Simulation summary

1. SiO2 on 4H-SiC(11-20), C vacancy (charge 0; 0.8 Å into the 4H-SiC from the interface; nearest its centre are O at 0.4 Å, Si at 1.7 Å and Si at 1.9 Å) in a stack: PBEsol on HSE06 geometries (remark: atoms' shifts narrowly missed their lab check; one small model of the interface; atoms move off their sites) defect-induced C 1s XPS binding energy shift in the initial-state approximation for the one atom of the higher-valued of 2 types located 3.1 Å from the center of the defect 0.00 eV, initial-state contribution to the defect-induced C 1s binding-energy shift ΔE_B, averaged over 2 atoms at a distance of 3.2 Å from the defect center 0.15 eV, initial-state Si 2p binding energy shift due to the defect, for a single atom 3.2 Å from the defect centre -0.31 eV